Within the study of doping limits (r2SCAN, against HSE06's band edges), SnGa2MgN4 [Pmn2_1, No. 31] is found to have a p-type doping limit relative to the valence band maximum of 1.36 eV, an E_C − E_F at the n-type doping limit of 0.39 eV and a larger of the n-type and p-type doping limits of 1.36 eV. As measured, Na2SeO3 (monoclinic, P21/c) has a density of 3.4 g/cm³. Na2SeO3 [P-3] (no spin) was studied in DFT (r2SCAN), where its theoretical density equals 3.45 g cm⁻³ and its cohesive energy E_c equals 3.76 eV/atom. Ga2SiS [I-42d, No. 122] was studied in r2SCAN+rVV10, where its E_f equals -0.33 eV/atom. PaB12 [Fm-3m, No. 225] was studied in DFT (r2SCAN), where its atomic volume equals 8.1 Å³/atom. Within G0W0 with spin-orbit coupling, ZrBiO4 [P-1, No. 2] is found to have a calculated band gap of 2.34 eV. Sc2GeTe4 [R-3m] was studied in the study of doping limits (r2SCAN+rVV10, against HSE06's band edges), where its p-type doping limit relative to the valence band maximum equals -0.06 eV and its E_C − E_F at the n-type doping limit equals 1.44 eV. Within DFT (r2SCAN), a neutral Te vacancy in Sc3SiTe2 [C2/m] is found to have a vacancy-induced change in total magnetic moment of 0.00 μ_B. Within the study of a defect (r2SCAN+rVV10, against HSE06's band edges), interstitial Li in Ag2HgGeTe3S [Cm] is found to have a defect formation energy (DFE) with E_F at the center of the band gap, under defect-favoring growth conditions of 0.73 eV and an interstitial E_f at E_F = E_g/2 (elemental chemical potential) of -1.46 eV.